Calculated properties

DFT (r2SCAN) gives a neutral Ne interstitial in tetragonal Na2TlNbO4 [I-42m, #121] (32-atom cell) a median photon energy hν for optical transitions of 7.484 eV. hybrid DFT (HSE06) gives trigonal CsRb2Na15As6 [P31m, #157] a median photon energy hν for optical transitions of 3.143 eV. DFT-PBEsol gives a neutral S vacancy defect (next to 1 Ga, 1 Mg and 2 Y) in orthorhombic MgYGaS4 [Imma, #74] (28-atom cell) a median photon energy hν for optical transitions of 4.741 eV. DFT-PBEsol predicts that orthorhombic SrBiCuS3 [Cmcm, #63] has a median photon energy hν for optical transitions of 4.137 eV. BEEF-vdW gives tetragonal tin [P4_32_12, #96] a median photon energy hν for optical transitions of 1.445 eV. TASK gives Bi2TaNbO8 [P2] a median photon energy hν for optical transitions of 7.566 eV. RS-DDH gives orthorhombic LaLuTa2N4O2 [Fmm2, #42] a median photon energy hν for optical transitions of 5.536 eV. TASK predicts that orthorhombic zirconia [Pnma, #62] has a median photon energy hν for optical transitions of 10.05 eV. DFT (r2SCAN) gives tetragonal Cd2TiO4 [P4_322, #95] a median photon energy hν for optical transitions of 6.365 eV. HSE06+D3(BJ) gives rhombohedral SnBiSe3 [R-3, #148] a median photon energy hν for optical transitions of 3.744 eV. r2SCANh gives triclinic Ca4GeTe3S2 [P1, #1] a median photon energy hν for optical transitions of 5.349 eV. DFT (r2SCAN) predicts that monoclinic CdHgZn3Se5 [Cm, #8] has a median photon energy hν for optical transitions of 5.415 eV. hybrid DFT (HSE06) predicts that FrLiAg2S2 [C2/m] has a median photon energy hν for optical transitions of 6.589 eV and a mixing enthalpy with respect to P-3m1 FrLi3S2 and P-3m1 FrAg3S2 of -18.83 meV/atom. HSE06+BSE predicts that rhombohedral MgAsSe3 [R-3, #148] has a median photon energy hν for optical transitions of 5.287 eV. hybrid DFT (HSE06) gives monoclinic Na4La2TcReN8 [C2, #5] a median photon energy hν for optical transitions of 5.716 eV. hybrid DFT (HSE06) gives orthorhombic Mg2Pb3Se3TeS [Imm2, #44] a median photon energy hν for optical transitions of 3.541 eV. hybrid DFT (HSE06) predicts that monoclinic PdSiS3 [C2/m, #12] has a median photon energy hν for optical transitions of 6.562 eV. DFT-PBEsol predicts that cubic silver tetracyanoborate [P-43m, #215] has a median photon energy hν for optical transitions of 7.554 eV. HSE06+BSE gives cubic IrBiSe [P2_13, #198] a median photon energy hν for optical transitions of 3.103 eV. M06-HF gives monoclinic Ba4ZnCdAs2Sb2 [Cm, #8] a median photon energy hν for optical transitions of 7.655 eV. mBEEF predicts that NaCuCd4In2S8 [Amm2] has a median photon energy hν for optical transitions of 6.112 eV. hybrid DFT (HSE06) predicts that Cs2MgZnAg2S4 [C222] has a median photon energy hν for optical transitions of 7.213 eV and a mixing enthalpy with respect to Cmme CsMgAgS2 and Cmme CsZnAgS2 of -1.722 meV/atom. DFT-PBEsol predicts that LuSc3In2F14 [Imm2] has a median photon energy hν for optical transitions of 8.302 eV and a mixing enthalpy with respect to Cmmm Sc2InF7 and Cmmm Lu2InF7 of 3.097 meV/atom. TASK gives Na4Cd4P2BiSb [Pm] (remark: doubtful: so small a gap may close between the k-points) a median photon energy hν for optical transitions of 3.784 eV.